First-principles data

formula  symmetry  functional  cell volume per atom [Å^3/atom]
monoclinic SiSeS  P21/c  vdW-DF3-opt2  25